HISS predicts that Pd4Ni3Sn2 in C2/m has a density of states N(E) averaged over approximately E_F ± 0.2 eV of 0.409 states/eV per atom.
HSE06 gives CrAsS4 in C2/m (started as C2/m (form 2)) a density of states N(E) averaged over approximately E_F ± 0.2 eV of 0.184 states/eV per atom, a degree of spin polarisation around E_F of 37.94 % and a maximum atom-resolved spin moment of 2.832 μB.